{"formula": "amorphous form of In2O3", "case": "O atom (bonded to 3 In at 2.04 to 2.14 Å), pristine structure from quench run 2", "xc": "HSE06 on r2SCAN geometries", "remark": "such values missed their lab check; a learned potential made the glass", "NQCC C_Q for ¹⁷O [MHz]": 5.89}
{"formula": "InGaZnO4 in a low-density amorphous state at 4.75 g/cm³", "case": "O atom (bonded to 2 In, 1 Ga and 1 Zn; 3.20 Å from the defect) at an O vacancy (charge +2; the missing O was bonded to 2 In and 1 Ga; nearest metals Ga at 1.7 Å, In at 2.5 Å, In at 2.7 Å, Zn at 3.1 Å and In at 3.4 Å)", "xc": "HSE06 on r2SCAN geometries", "remark": "such values missed their lab check; a learned potential made the glass", "NQCC C_Q for ¹⁷O [MHz]": -2.26}
{"formula": "normal-density SiO2 continuous random network generated by bond switching", "case": "one CH4 molecule, most stable site in a single supercell, center 3.25 Å from the nearest unperturbed host atom, shortest guest–host distance d(H–O) = 2.41 Å, static", "xc": "r2SCAN+rVV10", "remark": "the glass is a bond-switching model", "13th highest harmonic normal-mode frequency of the gas species with the glass network fixed [cm⁻¹]": 120, "14th highest harmonic normal-mode frequency of the gas species with the glass network fixed [cm⁻¹]": 80}
{"formula": "native oxide of molybdenum, modeled as amorphous MoO3 with 4.1 OH per nm²", "case": "HfCl4 adsorbed on a full inhibitor layer of acetic acid (bound by AcOH + OH* → C2H3O2* + H2O; 4.1 per nm²), 1.46 nm² supercell", "xc": "transition-state theory on rev-vdW-DF2//r2SCAN+rVV10", "remark": "not checked against measurements; a structure isn't fully relaxed; one patch of a glass that a learned potential made; the reference layer relaxed to a lower form; with estimated vibrations", "Arrhenius desorption activation energy of the intact molecule at 250 °C [eV]": 1.01, "log10(k_des/s⁻¹) for molecular desorption at 150 °C": 5.7, "log10(k_des/s⁻¹) for molecular desorption at 250 °C": 8.1, "log10(k_des/s⁻¹) for molecular desorption at 350 °C": 9.6}
{"formula": "nitrided SiO2 on Si0.75Ge0.25(110) strained to Si", "case": "mean line of the regular O atoms inside the amorphous SiO2 in a stack", "xc": "PBEsol ΔSCF on HSE06 geometries", "remark": "one small model of the interface", "O 1s binding energy relative to the Si0.75Ge0.25 VBM, calibrated to one measured peak [eV]": 532.72}
{"formula": "chlorinated monoclinic HfO2(-111) surface at a Cl coverage of 9.2 nm⁻²", "case": "ligand transfer Cl* + Hacac → acac* + HCl, which hands acac to a top Hf atom (originally bonded to 4 O and 3 Cl), 1.31 nm² surface cell", "xc": "transition-state theory on HSE06-D3(BJ)//r2SCAN+rVV10", "remark": "r2SCAN+rVV10 missed its lab check on barriers; a higher saddle may lie on the way; a lower path may exist; includes the strain of a crowded layer", "log10 of the rate per empty site in s⁻¹ for gas-phase reactant at 1 Torr crossing the barrier at 150 °C": -8.9, "log10 of the rate per empty site in s⁻¹ for gas-phase reactant at 1 Torr crossing the barrier at 250 °C": -7.2, "log10 of the rate per empty site in s⁻¹ for gas-phase reactant at 1 Torr crossing the barrier at 350 °C": -6.0, "log10 of the surface reaction rate constant in s⁻¹ at 150 °C, from the adsorbed state": -3.2, "log10 of the surface reaction rate constant in s⁻¹ at 250 °C, from the adsorbed state": -0.3, "log10 of the surface reaction rate constant in s⁻¹ at 350 °C, from the adsorbed state": 1.7}
{"formula": "Si–N bond cleavage by F⁻ in the silicon nitride cluster model Si(NH2)2F-NHSiH3 in aqueous solution", "case": "6 added explicit waters, c(etchant) = 1 mol/L, along the associative path", "xc": "ωB97M-V/SMD//B3LYP-D4", "remark": "this method missed its lab check; probably overstates the barrier, as another protonated group would leave first; ωB97M-V's Si-N barriers are far below those from measured etch rates", "in vacuo electronic energy contribution to the free energy of activation at 25 °C [kJ/mol]": 53.4, "implicit solvation contribution to the free energy barrier at 25 °C [kJ/mol]": 14.4, "zero-point component ΔE_ZPE of the Gibbs activation energy at 25 °C [kJ/mol]": -4.5, "thermal enthalpy term ΔH‡_therm of the Gibbs energy of activation at 25 °C [kJ/mol]": -0.7, "-TΔS term in the Gibbs free energy barrier at 25 °C [kJ/mol]": 0.3}
{"formula": "CoSi2", "sg": "#225", "case": "freestanding 1.53 nm (111) film, slab of 15 atomic planes cleaved to leave Si 0.77 Å above the underlying Co plane on each face, conduction along [10-1] at 300 K", "xc": "r2SCAN meta-GGA", "remark": "not checked against measurements", "ballistic conductance per width G/W at -0.2 eV relative to the Fermi level [G₀/nm]": 16.7, "ballistic conductance per width G/W at -0.1 eV relative to the Fermi level [G₀/nm]": 15.8, "ballistic conductance per width G/W at +0.1 eV relative to the Fermi level [G₀/nm]": 15.1, "ballistic conductance per width G/W at +0.2 eV relative to the Fermi level [G₀/nm]": 13.2}
{"formula": "Cu (110), bare", "case": "reaction Hf(NMe2)4 → C8H23HfN4* + H* (by C-H scission; Hf(NMe2)4 = tetrakis(dimethylamido)hafnium) at a full inhibitor layer of butanethiol (bound by BuSH → C4H9S* + ½ H2; 5.6 per nm²), less one molecule per cell,, 1.08 nm² supercell", "xc": "rev-vdW-DF2//r2SCAN+rVV10", "remark": "not checked against measurements; the inhibitors move aside, over an unknown barrier", "E_TS relative to the separated reactants [eV]": 1.48, "ΔE‡ (from the adsorbed state) [eV]": 2.15}
{"formula": "wurtzite-type GaN with calcium substituted on 25% and hafnium on 25% of the cation sites", "case": "fully relaxed, single Ga24Ca12Hf12N48 SQS", "xc": "r2SCAN+rVV10", "(Z*_11 + Z*_22)/2 of Ga, mean, with axis 3 along c [e]": 2.77, "mean Z*_∥(Ga), parallel to c [e]": 2.84, "(Z*_11 + Z*_22)/2 of Ca, mean, with axis 3 along c [e]": 2.19, "mean Z*_∥(Ca), parallel to c [e]": 2.29, "(Z*_11 + Z*_22)/2 of Hf, mean, with axis 3 along c [e]": 3.45, "mean Z*_∥(Hf), parallel to c [e]": 3.76}
{"formula": "substitutional C on one Si site 3.1 Å below the Si-terminated PtSi(011) surface", "case": "axis convention b < a < c, C relaxes away from the substitutional site", "xc": "BEEF-vdW on rescaled rev-vdW-DF2 geometries", "remark": "the same calculation in rev-vdW-DF2 missed its lab check on pure metals", "reaction energy for C substitution on the Si site, consuming CH4(g) and producing 2 H2(g) and Si(s) [eV]": 5.09, "ΔE_seg (this site minus the equivalent site at 5.1 Å depth) [eV]": 0.40}
{"formula": "Ru_5/ML-MoSe2 (ML = monolayer)", "case": "lowest-energy geometry found, no chemical reaction with the support", "xc": "r2SCAN+rVV10", "remark": "this method missed its lab check; rests on an intact structure that is metastable against reacting with the surface", "energy to split into supported clusters of 3 and 2 atoms [eV]": 3.63}
{"formula": "Cu substituting for Co at the B20 CoSi(001)/Ti-terminated TiN(111) coincidence interface", "case": "1.15 nm² of interface per solute atom, surface cell ratio 6:15, relative rotation 0°, residual TiN strain 1.5% / -2.4%", "xc": "r2SCAN meta-GGA", "remark": "this method missed its lab check; an idealized interface, with no sites tried inside the TiN; the host has moments that may be an artifact; the interface was relaxed in a higher electronic state; the conductor would break within itself first", "free-surface minus interface segregation energy per solute atom (Rice-Wang, negative = embrittling), with the solute on the TiN fracture surface [eV]": 1.04, "W_sep(segregated) − W_sep(clean) per unit area, solute on the TiN fracture surface [J m⁻²]": 0.14}
{"formula": "CH3CH2CH2C* on Si-terminated Mo3Si(110)", "xc": "r2SCAN+rVV10//rev-vdW-DF2", "remark": "the same calculation in rev-vdW-DF2 missed its lab check", "formation energy relative to CH4(g) and H2(g) [eV]": 3.33}
{"formula": "CaRh2Si2", "sg": "I4/mmm", "case": "r2SCAN structure", "xc": "LAK + Boltzmann transport with a constant mean free path", "remark": "not checked against measurements", "relative resistivity change in a transverse magnetic field (orbital effect, averaged over three axes, B times mean free path of 100 T nm) [%]": 0.44, "relative resistivity change in a transverse magnetic field (orbital effect, averaged over three axes, B times mean free path of 1000 T nm) [%]": 15, "longitudinal Lorentz-force magnetoresistance Δρ/ρ_0 (three-axis mean, B × mean free path = 100 T nm) [%]": 0.15, "longitudinal Lorentz-force magnetoresistance Δρ/ρ_0 (three-axis mean, B × mean free path = 1000 T nm) [%]": 7.8}
{"formula": "nitrogen-on-oxygen substitutional defect in amorphous indium-gallium-zinc oxide (In:Ga:Zn molar ratio of 2:2:1)", "case": "charge -1, as a nitride ion, with N bonded to Ga at 1.83 Å, Ga at 1.95 Å, Zn at 2.05 Å, In at 2.17 Å", "xc": "r2SCAN meta-GGA", "remark": "a learned potential made the glass", "highest local vibrational mode frequency of the defect (harmonic, frozen host) [cm⁻¹]": 761, "Bader charge of that N [e]": -1.58}